DFT results

Interstitial F at the In core of the 30° Shockley partial in InP (F-43m) (Burgers vector 1/6⟨112⟩, line along ⟨110⟩, glide plane (111), core structure: glide set, with its core atoms paired along the line, one defect per 16.7 Å of line) was studied in r2SCAN meta-GGA, where its distance between F and its closest neighboring atom at the core, charge +1 equals 2.11 Å, its Löwdin charge on F at the dislocation core in charge state +1 equals -0.53 e, its distance r from the core center, most stable site, charge state +1 equals 0.9 Å and its excess Voronoi cell volume in the defect-free core at its preferred segregation site (charge state +1) equals 1.3 %.
Within DFT (PBEsol), fluorine interstitial at a screw dislocation with Burgers vector b = 1/2⟨111⟩ in Ta (#229) (Burgers vector b = 1/2⟨111⟩, ξ = ⟨111⟩, linear defect density of 1 per 8.5 Å) is found to have a nearest-neighbor distance of F at the dislocation core of 2.13 Å, a net charge of F at the dislocation core from Löwdin population analysis of -0.28 e, a distance of the lowest-energy site from the dislocation core centre of 2.1 Å and an excess Voronoi volume of the lowest-energy site, evaluated in the undecorated dislocation core of 1.6 %.